Computed values

Calculations on one impact of a neutral 50 eV Ar atom on initially bare TiN(100), after adding 8.4 Cl per nm² (at normal incidence, aiming point 0.1 Å from the highest-lying atom (Cl), impact line 0.10 Å from Cl 2.2 Å higher than the top and 0.10 Å from Ti at the top, slab temperature 0 K, at the maximum of the force on the projectile) with PBEsol on r²SCAN geometries (remark: not checked against measurements; one trajectory, not a mean) yield an E_pot relative to the resting slab plus the isolated projectile of 24.34 eV. Calculations on cleavage through a sheet of Pt on Rh sites in the (111) plane of Rh [Fm-3m] (4.0 Pt per nm² or 1 per 4 primitive cells of the plane, neutral cell, cut between atomic planes 2.19 Å apart) with r²SCAN (remark: not checked against measurements; r2SCAN probably overstates the clean faces' magnetism) yield a rigid ΔW_sep per Pt atom (doped minus pure crystal) of -0.38 eV, a critical cleavage stress σc for rigid separation of 33.2 GPa and a relative shift of the maximum traction from the pure-crystal value of -3.8 %. With HSE, we obtain for interstitial Co in ZrO2 [Pca21] (with the pure elements as reservoirs) (remark: a lower state may be missing; a hybrid suits this metal reservoir poorly; not checked against measurements) a formation energy in the -2 charge state with the Fermi level at the valence band maximum of 13.29 eV and a formation energy in the -3 charge state with the Fermi level at the valence band maximum of 18.54 eV. Calculations on interstitial O near the a-La2O3/a-SiO2 interface (a-La2O3, 3.3 Å from interface 1, neighbours 3 La + 1 O at q = 0, 4 La at q = -2, EF = VBM of a-La2O3, μ from the O2 molecule) with HSE (remark: one site in one model; not checked against measurements) yield an E_form(q = 0) of -0.40 eV. Calculations on the gas-phase ligand exchange NiCl2 + Si(CH3)3(N(CH3)2) → Ni(N(CH3)2)Cl + SiCl(CH3)3 with transition-state theory with Eckart tunneling on r²SCAN-D4//ωB97X-D3(BJ) (remark: not checked against measurements; the pair may be trapped as a complex) yield a decadic logarithm of the reaction rate constant in cm³ per molecule per second at 100 °C in the high-pressure limit of -17.9, a decadic logarithm of the reaction rate constant in cm³ per molecule per second at 200 °C in the high-pressure limit of -17.3, a decadic logarithm of the reaction rate constant in cm³ per molecule per second at 300 °C in the high-pressure limit of -16.9 and a decadic logarithm of the reaction rate constant in cm³ per molecule per second at 400 °C in the high-pressure limit of -16.6. With LAK on r²SCAN geometries, we obtain for a Ga atom (bonded to 4 O; 3.05 Å from the defect) at an O vacancy holding one H (charge -1; as H on metal; the missing O was bonded to 2 Ga and 1 Zn; nearest metals Ga at 1.5 Å, Ga at 1.7 Å, Zn at 2.3 Å, Ga at 3.2 Å and Ga at 3.3 Å) in amorphous phase of In-Ga-Zn-O with 1:3:2 cation stoichiometry (remark: such values missed their lab check; a learned potential made the glass; metals trap two of the electrons, and in HSE06 such forms are almost never as stable as charge +1) a ⁷¹Ga quadrupole coupling constant (C_Q) of -20.1 MHz. With r²SCAN, we obtain for Ar trapped at a vacancy of Mo in Mo3Si [Pm-3n] (Ar next to 10 Mo and 4 Si) (remark: not checked against measurements; the small cell strains the interstitial, raising its energy) a vacancy trapping energy of interstitial argon neglecting zero-point energy (positive when trapping is favorable) of 6.99 eV and an E_bind(Ar_i–vacancy) incl. ZPE (attraction positive) of 7.01 eV. With LAK on r²SCAN geometries, we obtain for a Zn atom (neighbours O at 1.90 and 1.93 Å; nearest metal Zn at 2.74 Å; 2.34 Å from the defect) with the most spin in its sphere at an O vacancy holding one H (charge 0; as H on metal; the missing O was bonded to 1 In and 3 Zn; nearest metals Zn at 1.8 Å, Zn at 1.9 Å, In at 2.1 Å, Zn at 2.3 Å and Zn at 3.4 Å) in low-density a-InGaZnO4 model with ρ = 4.75 g·cm⁻³ (remark: a learned potential made the glass; this form is never the stable one in HSE06) an atomic s spin population ρs in the PAW sphere of 0.083 electrons, a p-orbital spin population in the atom's PAW sphere of 0.066 electrons and a l = 2 spin population in the atom's PAW augmentation sphere of 0.012 electrons. With ωB97M-V//ωB97X-D3(BJ), we obtain for the gas-phase ion-pair formation e⁻ + Zr(NMe2)(OH)2 → Zr(OH)2⁻ + NMe2⁺ (rearranged) + e⁻ (remark: not checked against measurements) a thermodynamic energy threshold E_thr at 0 K of 9.15 eV. With rev-vdW-DF2, we obtain for Si2Cl6 on Ni/Si-terminated NiSi(111) with preadsorbed Cp (1.9 nm⁻²) (simulation cell of 1.54 nm² in the surface plane) (remark: this method missed its lab check on clean surfaces; the clean surface's cell may differ in width) a weakening of adsorption relative to the clean surface (positive if weaker) of -0.13 eV. Calculations on an O atom (bonded to 3 Ga; 2.80 Å from the defect) at an O vacancy (charge +2; the missing O was bonded to 3 Ga; nearest metals Ga at 2.1 Å, Ga at 2.2 Å, Ga at 3.0 Å, Ga at 3.1 Å and Ga at 3.3 Å) in amorphous Ga2O3 with r²SCAN (remark: such values missed their lab check; a learned potential made the glass) yield a C_Q (e²qQ/h) of ¹⁷O of 6.57 MHz and an electric field gradient asymmetry parameter of 0.51. Calculations on the reaction Cd* + F* + SiH4(g) → CdH* + SiH3F(g) at a top Cd atom (originally bonded to 7 F) on (111) facet of CdF2 (lateral cell area of 1.50 nm²) with RPBE//r²SCAN+rVV10 (remark: not checked against measurements; a state may be metastable) yield a reaction energy of ligand uptake of 0.13 eV. With RPBE on rescaled r²SCAN geometries, we obtain for an extra S atom in amorphous Ti42Si8N50 (in one cell, at the highest saddle of the easiest endless path, with nearby atoms Ti 2.36, Ti 2.54, N 2.55, Ti 2.56, N 2.64, Ti 2.67, Ti 2.74, Ti 2.98 Å away, without zero-point energy) (remark: not checked against measurements; the glass itself settled at a site, which makes this unsure; a most stable site has a host atom moved to another place, and a lower one may have been missed; for H in metallic glasses such barriers are mostly above the measured ones; a learned potential made the glass) an Ea for diffusion of 4.64 eV. Calculations on Si at the Σ13 (510)[001] symmetric tilt grain boundary in bcc W (interstitial, 3.91 solute atoms per nm²) with LAK + Landauer transport (remark: the same calculation in r2SCAN missed its lab check on pure metals' clean boundaries; may not be converged) yield a RA_doped − RA_clean of 0.606 fΩ m², a resistance-area product of 1.46 fΩ m², a 1 − T̄ (T̄ = mean electron transmission probability) of 53.2 % and a Landauer conductance divided by cross-sectional area of 0.3638 ×10¹⁵ S/m². With r²SCAN+rVV10//rev-vdW-DF2, we obtain for CH3CH2I* dissociation to CH2CH2I* + H* on (CH3)3CN/Mo(110) with 2.9 (CH3)3CN species/nm² (simulation cell of 1.75 nm² in the surface plane) (remark: the same calculation in rev-vdW-DF2 missed its lab check on clean surfaces' barriers; the barrier may be too high, as the path starts above the reactants' lowest state; the path may rise further; only an estimate, as no saddle converged; further bonds break past the saddle) an activation energy (Ea) relative to the adsorbed reactant state of 0.76 eV. Calculations on Tc on In's site in bixbyite In2O3 [Ia-3] (on the In site with 6 O neighbours at a mean 2.19 Å, net spin 2 μB at charge +2 and 3 μB at charge +1, in a metastable form at charge +1) with HISS (remark: such values missed their lab check) yield a vertical emission energy for recombination of a conduction band electron with the defect in charge state +2 of 0.37 eV and a vertical photoionisation energy for electron release from charge state +1 of 2.95 eV. With HSE, we obtain for a platinum dopant on a silicon site in zircon (ZrSiO4) a minimum Pt–O interatomic distance in charge state -4 of 1.95 Å and a Pt displacement from the ideal lattice site, charge state -4 of 0.90 Å. With r²SCAN+rVV10, we obtain for a C atom (in a molecule with no bond to the surface; bonded to 3 H and N; one of 8 alike) of intact adsorbed Zr(NMe2)4 on β-Si3N4(0001) surface with 6.0 NH2 and 6.0 NH groups per nm² (adsorption density 0.67 nm⁻²) a smallest bond length d(C–H) of 1.09 Å, a longest C–H bond of 1.10 Å, a d_C-N of 1.45 Å and a vertical offset Δz from the highest non-H atom of the pre-adsorption surface of 2.4 Å. Calculations on the aqueous reaction Si(NH2)3(SiH3) + H2O2 → Si(NH2)3(OSiH3) + H2O (undissociated molecules at 1 mol/L in pure water, no explicit solvent) with r²SCAN-D4/SMD//B3LYP-D4 (remark: checked against only a few measurements) yield a ΔrG(25 °C) of -536.2 kJ/mol. With r²SCAN-D4//ωB97X-D3(BJ), we obtain for the gas-phase protonolysis Hf(N(CH3)2)4 + N2H4 → Hf(N(CH3)2)3(NH2NH) + HN(CH3)2 (remark: the same calculation in ωB97M-V missed its lab check on activation energies; the saddle lies below the separated products) a ΔH‡ (298 K, singlet path, vs. separated reactants) of -31.2 kJ/mol. Calculations on an O atom (bonded to 3 Zr at 2.02 to 2.28 Å; 4.1 Å from the defect's centre; 5.0 Å into the amorphous ZrO2 from the other interface) at interstitial H (charge -1; 5.2 Å into the amorphous ZrO2 from the interface) in a stack of amorphous ZrO2 on amorphous Al2O3 with r²SCAN ΔSCF on HSE06 geometries (remark: atoms' shifts narrowly missed their lab check; one small model of the interface; includes a wider rearrangement of the stack) yield a change in the same atom's O 1s binding energy on introducing the defect of -0.32 eV. Calculations on an O atom (bonded to 1 Ga and 2 Zn; 3.13 Å from the defect) at an O vacancy (charge 0; the missing O was bonded to 1 Ga and 2 Zn; nearest metals Zn at 1.3 Å, Ga at 1.6 Å, Zn at 2.2 Å, Zn at 3.4 Å and Ga at 3.4 Å) in amorphous gallium-zinc oxide (1:2 Ga:Zn) with r²SCAN (remark: not checked against measurements; a learned potential made the glass; with the core hole its sign may differ) yield an initial-state O 1s core-level shift (CLS) from the mean O binding energy in the defect-free film of -0.26 eV and a ΔEB(O 1s, initial state) with respect to the same site in the defect-free cell of 0.06 eV. Calculations on gaseous MoO2H(iPr-amd) (name: (N,N'-diisopropylacetamidinato)hydridodioxomolybdenum) with ωB97X-D3(BJ) yield a ZPE of 7.109 eV. Calculations on the reaction Me-amd* → CH3CNCH3* + CH3N* on Al-terminated Ni2Al3(10-11) (Me-amd: N,N'-dimethylacetamidinate) with r²SCAN+rVV10//rev-vdW-DF2 (remark: not checked against measurements) yield an energy of reaction with all species adsorbed separately of -0.58 eV. Calculations on the aqueous reduction reaction [Ni(NH3)3(H2O)3]³⁺ + e⁻ ⟶ [Ni(NH3)3(H2O)3]²⁺ with ωB97M-V/C-PCM//B3LYP-D4 with no outer waters and a literature proton hydration energy (remark: the same calculation in ωB97M-V/SMD missed its lab check) yield an E° vs SHE of 2.98 V. With r²SCAN+rVV10, we obtain for Be+Si co-substituted rocksalt AlN (cation-site fractions: 25% Be, 25% Si) (0 GPa, Al24Be12Si12N48 quasirandom supercell, single configuration) an average Bader charge of Al of 2.55 e, an average Bader charge of Si of 3.18 e, an average Bader charge of Be of 1.75 e and an average Bader charge of N of -2.50 e. With r²SCAN+rVV10, we obtain for the etch step (*O)3SiF + H2O(g) → (*O)2SiF(OH) + *OH (H2O breaking the Si-O back bond) on α-quartz SiO2(10-10) with 7.6 vicinal silanols per 100 Å² (periodic slab with a lateral area of 1.31 nm²) a Si-O distance at the transition state (a bond that the reaction forms) of 1.77 Å, a O-H distance at the transition state (a bond that the reaction forms) of 1.28 Å, a scissile O–H bond length in the transition structure of 1.14 Å, a scissile Si–O bond length in the transition structure of 1.94 Å and a lower-bound value of the transition structure's imaginary frequency of 734 1/cm. With HSE, we obtain for Cl on O's site next to a vacancy of O in rhombohedral LaAlO3 [R-3c] (in the lowest form on its migration path) (remark: rough, as the host's stress is far from linear; the pair may not be bound; a rival form or path lies close; not checked against measurements) a relaxation volume at charge +3, Fermi level at the top of the valence band of 16.6 Å3 and a relaxation volume for q = +3, EF at the CBM of 12.2 Å3. With HSE06-D3(BJ) on r²SCAN+rVV10 geometries, we obtain for one B atom on free-standing monolayer h-BN with a four-atom hole (one B and its three neighbours) (remark: r2SCAN+rVV10 missed the one such barrier measured; bonds of the sheet break open; only between two bound sites, not for getting free; leaving the opening costs more; changing places with one of the sheet's atoms may be far easier; partly strain, at r2SCAN+rVV10's lattice constant) a permeation barrier across the sheet relative to the landing site of 0.25 eV. Calculations on the reaction Mg* + 2 F* + 2 C2H6(g) → Mg vacancy + Mg(C2H5)2(g) + 2 HF(g) at a top Mg atom (originally bonded to 5 F) on (110) facet of MgF2 (lateral cell area of 1.58 nm²) with ωB97M-V//r²SCAN+rVV10 (remark: r2SCAN+rVV10 missed its lab check on which materials etch) yield a ΔE_rxn per atom removed (overall reaction) of 10.43 eV. Calculations on the second transition state in the aqueous oxidation of the Si-C bond of Si(OH)2F-CH2SiH3 (a cluster model of SiC or SiCO) by H2O2 with F⁻ (3 further explicit waters, etchant at 1 mol/L, its parts already together, multistep oxidation; at this point: C-O forms, Si-C breaks, O-O breaks and H transfer) with ωB97M-V/SMD//B3LYP-D4 (remark: probably too high, as this functional overestimates saddles with a long O-O bond) yield a Wiberg index of the scissile Si–C bond to the leaving group of 0.45, an IAO partial charge of the central Si of 1.87 e and an IAO charge on the leaving C of -1.00 e. Calculations on the second transition state in the aqueous cleavage of the Si-C bond of SiF3-CH2SiH3 (a cluster model of SiC or SiCO) by two HF (3 further explicit waters, etchant at 1 mol/L, its parts already together, associative path; at this point: Si-F forms, Si-C breaks and H transfer) with ωB97M-V/SMD//B3LYP-D4 yield a Wiberg index of the scissile Si–C bond to the leaving group of 0.51, an IAO partial charge of the central Si of 2.03 e, an IAO charge on the leaving C of -1.10 e and a WBI(Si–F, forming) of 0.04.